SrCaSi (F-43m), (110) surface, 12.9 Å film / PBEsol+D3(BJ) / ionization potential (IP): 3.1 eV
tetragonal Ti2FePtSb2 (I-42d) / DFT (PBEsol) (remark: doubtful) / orientationally averaged effective hole mass (harmonic average): 1.348 m0
rhombohedral Ba4PtO6 (R-3c) / r2SCANh / theoretical largest energy gap near the Fermi level: 3.071 eV / theoretical energy separation between the highest filled and lowest empty states: 3.071 eV
rhombohedral V5Co8 (R-3m), (10-11)-oriented surface, thickness t = 11.8 Å / MEAM (force field) / surface energy σ: 2.3 J/m²
2H-CuGaO2 (P6_3/mmc), Sn at the Ga position, substitution level 1/8 / SevenNet-0 (machine-learned potential) / energy of substitution: 1.5 eV
monoclinic Nb6Mo5Ge (C2/m), W at the Mo position (site 3 of 3), substitution level 1/10 / r2SCAN meta-GGA / energy of substitution: 0.3 eV
2H-AgAlO2 / r2SCAN+SOC / theoretical energy band gap: 1.9 eV [experiment: AgAlO2 (β, cristobalite type): band gap 2.83 eV]
trigonal Pt7Pd2 (P-31m), (0001)-oriented surface, thickness t = 20.3 Å / DFT (PBEsol) / vacuum work function: 5.8 eV
tetragonal Ti2Ag3 (P4/nmm), (1 0 0)-oriented surface, thickness t = 5.0 Å / r2SCAN meta-GGA (remark: doubtful) / surface energy σ: 1.5 J/m²
LaIrAuGa2 (P4/nmm) / MACE-MPA-0 (machine-learned potential) / C44: 18.03 GPa / ν_VRH: 0.423 / polycrystalline longitudinal elastic wave velocity vl: 3.220 km s⁻¹ / shear sound speed (polycrystalline): 1.175 km s⁻¹ / Debye temperature derived from elastic moduli: 145.2 K
Bi2I5Br (P1) / r2SCAN meta-GGA (remark: doubtful: it includes the strain energy of another functional's geometry) / E_f: -0.8 eV atom⁻¹
monoclinic Ni5Co6 (C2/m) / MACE-MPA-0 (machine-learned potential) / shear modulus (VRH average): 114.8 GPa / E_VRH: 293.5 GPa / frequency of the highest optical mode at Γ in the computed cell: 247.7 cm-1 / ν_VRH: 0.279 / polycrystalline longitudinal elastic wave velocity vl: 6.471 km s⁻¹ / shear sound speed (polycrystalline): 3.586 km s⁻¹